formula & space group & system & theory & remark & result \\
\hline
Zn₄SeS₃ & P4̄3m & As dopant on a Se site (AsSe), ordered alloy, chemical potentials referenced to the elemental phases & r2SCAN with HSE06 band edges & not checked against measurements & defect formation energy at mid-gap 1.93 eV; preferred defect charge q with the electron chemical potential at mid-gap -1 e \\
AlSb (aluminum antimonide) & F4̄3m & N dopant on a Sb site (NSb), each chemical potential set to the energy per atom of the pure element & r2SCAN+rVV10 with HSE06 band edges & not checked against measurements & defect formation energy at mid-gap 0.42 eV; preferred defect charge q with the electron chemical potential at mid-gap 0.00 e \\
beta-silicon nitride & P6₃/m & Pt dopant on a Si site (PtSi), each chemical potential set to the energy per atom of the pure element & r2SCAN with HSE06 band edges & not checked against measurements & defect formation energy at mid-gap 8.37 eV; preferred defect charge q with the electron chemical potential at mid-gap -1 e \\
wurtzite cadmium selenide & P6₃mc & In dopant on a Cd site (InCd), each chemical potential set to the energy per atom of the pure element & rev-vdW-DF2 with HSE06 band edges & not checked against measurements & defect formation energy at mid-gap -0.23 eV; preferred defect charge q with the electron chemical potential at mid-gap 1 e \\
HfO2 & P42/nmc & interstitial Ti, with the pure elements as reservoirs & rev-vdW-DF2 with HSE06 band edges & a lower state may be missing; not checked against measurements & defect formation energy at mid-gap 0.20 eV; preferred defect charge q with the electron chemical potential at mid-gap 4 e \\
Pb2ZrTiO6 & R3m & Ga on Ti's site, with the pure elements as reservoirs & HSE06 & a hybrid suits this metal reservoir poorly; not checked against measurements & defect formation energy at mid-gap 4.45 eV; preferred defect charge q with the electron chemical potential at mid-gap -1 e; defect formation energy ΔHD,q (q = -1, EF = EV) 6.41 eV \\
cubic aluminum arsenide & - & Zn at an interstitial site (Znᵢ), each chemical potential set to the energy per atom of the pure element & HSE06 & a lower state may be missing; not checked against measurements & defect formation energy at mid-gap 2.10 eV; preferred defect charge q with the electron chemical potential at mid-gap 2 e; defect formation energy ΔHD,q (q = +2, EF = EV) 0.01 eV; defect formation energy ΔHD,q (q = 0, EF = EV) 2.65 eV \\
ceria (cerium dioxide) & Fm3̄m & Zn dopant on a Ce site (ZnCe), each chemical potential set to the energy per atom of the pure element & HSE06 & a hybrid suits this metal reservoir poorly; not checked against measurements & defect formation energy at mid-gap 10.69 eV; preferred defect charge q with the electron chemical potential at mid-gap -2 e; defect formation energy ΔHD,q (q = +4, EF = EV) 5.70 eV; defect formation energy ΔHD,q (q = +3, EF = EV) 6.73 eV; defect formation energy ΔHD,q (q = +2, EF = EV) 7.97 eV; defect formation energy ΔHD,q (q = +1, EF = EV) 9.28 eV \\
ZnInGaO₄ (indium gallium zinc oxide) & R3m & Re dopant on a Ga site (ReGa), each chemical potential set to the energy per atom of the pure element & rev-vdW-DF2 with HSE06 band edges & not checked against measurements & defect formation energy at mid-gap 2.25 eV; preferred defect charge q with the electron chemical potential at mid-gap 2 e \\
rhombohedral LaAlO3 & R-3c & Si on Al's site, with the pure elements as reservoirs & r2SCAN with HSE06 band edges & not checked against measurements & defect formation energy at mid-gap 0.85 eV; preferred defect charge q with the electron chemical potential at mid-gap 1 e \\
rhombohedral YOF & R-3m & P on Y's site, with the pure elements as reservoirs & HSE06 & a hybrid suits this metal reservoir poorly; not checked against measurements & defect formation energy at mid-gap 5.14 eV; preferred defect charge q with the electron chemical potential at mid-gap 2 e; defect formation energy ΔHD,q (q = +2, EF = EV) -1.49 eV; defect formation energy ΔHD,q (q = 0, EF = EV) 6.84 eV \\
anatase TiO2 & I41/amd & interstitial N, in the growth that favours it most, with chemical potentials relative to the elements of -1.03 eV for N & r2SCAN with HSE06 band edges & a lower state may be missing; not checked against measurements & defect formation energy at mid-gap 3.82 eV \\